WPt4Cu3 (1 0 0) surface (space group I4/mmm), thickness t = 5.8 Å; BEEF-vdW (remark: doubtful: it includes the strain energy of another functional's geometry); surface energy γ: 1.97 J/m^2
Ni3Te2Se4 (space group C2/m), (110) surface, 7.2 Å film; SOGGA (remark: doubtful: it includes the strain energy of another functional's geometry); surface energy γ: 0.87 J/m^2
MoPt2Si2Ge (0 1 0) surface (space group Pmc21), thickness t = 9.3 Å; PBEsol; surface energy γ: 2.71 J/m^2
TaNb4CN4 (1 1 0) surface (space group I4mm), thickness t = 8.8 Å; r2SCAN; surface energy γ: 1.37 J/m^2
RbLiWO4 (1 0 0) surface (space group I-4), thickness t = 14.4 Å; SG4 (remark: doubtful: it includes the strain energy of another functional's geometry); surface energy γ: 0.24 J/m^2
InCu3O2 (1 1 0) surface (space group Cmce), thickness t = 6.9 Å; r2SCAN; surface energy γ: 0.62 J/m^2
Al8Si (1 0 1) surface (space group I4/mmm), thickness t = 14.4 Å; HSE12 (remark: doubtful: it includes the strain energy of another functional's geometry); surface energy γ: 1.07 J/m^2
LuPd2Si (1 0 0) surface (space group Pnma), thickness t = 10.7 Å; SevenNet-l3i5 (machine-learned potential); surface energy γ: 1.39 J/m^2
BaMg2AgGa (space group I4mm), (100) surface, 4.7 Å film; vdW-DF2 (remark: doubtful: it includes the strain energy of another functional's geometry); surface energy γ: 0.61 J/m^2
Ta3Mo2Rh (space group Cmmm), (010) surface, 13.4 Å film; r2SCAN+SOC (remark: doubtful: it includes the strain energy of another functional's geometry); surface energy γ: 3.36 J/m^2
B4PAs2Sb (11-20) surface (space group R3m), thickness t = 8.5 Å; HSE06 (remark: doubtful: it includes the strain energy of another functional's geometry); surface energy γ: 1.42 J/m^2
V4Rh (0 0 1) surface (space group C2/m), thickness t = 10.5 Å; PBEsol; surface energy γ: 3.13 J/m^2
SrPdAuSi2 (1 0 0) surface (space group I-4m2), thickness t = 4.3 Å; HISS (remark: doubtful: it includes the strain energy of another functional's geometry); surface energy γ: 0.93 J/m^2
Y2Rh3Si (10-10) surface (space group P63/mmc), thickness t = 9.5 Å; r2SCAN+SOC (remark: doubtful: it includes the strain energy of another functional's geometry); surface energy γ: 1.74 J/m^2
Mg2NbPd3 (1 1 0) surface (space group P4/mmm), thickness t = 8.2 Å; r2SCAN; surface energy γ: 1.55 J/m^2
TaNb2Al (space group P4/mmm), (110) surface, 4.8 Å film; optPBE-vdW (remark: doubtful: it includes the strain energy of another functional's geometry); surface energy γ: 2.10 J/m^2
CoPSe (space group P21/c), (100) surface, 5.5 Å film; PET-OMat-S (machine-learned potential); surface energy γ: 0.40 J/m^2
LaNbMnGe2 (1 0 0) surface (space group I-4m2), thickness t = 8.1 Å; PBEsol; surface energy γ: 1.76 J/m^2
Sc6RhAs2 (10-10) surface (space group P-62m), thickness t = 12.7 Å; SevenNet-0 (machine-learned potential); surface energy γ: 0.75 J/m^2
MgAg2Cu (1 1 0) surface (space group Fm-3m), thickness t = 6.7 Å; r2SCAN; surface energy γ: 1.03 J/m^2
LiTaRuSi (1 1 0) surface (space group F-43m), thickness t = 19.1 Å; SevenNet-0 (machine-learned potential); surface energy γ: 0.99 J/m^2
SrPbSe2 (11-20) surface (space group R-3m), thickness t = 6.5 Å; MS0 (remark: doubtful: it includes the strain energy of another functional's geometry); surface energy γ: 0.68 J/m^2
IrGe4 (space group Ccce), (001) surface, 5.7 Å film; r2SCAN+SOC (remark: doubtful: it includes the strain energy of another functional's geometry); surface energy γ: 0.93 J/m^2
PdTe (11-20) surface (space group R3m), thickness t = 5.5 Å; r2SCAN+rVV10 (remark: doubtful: it includes the strain energy of another functional's geometry); surface energy γ: 0.67 J/m^2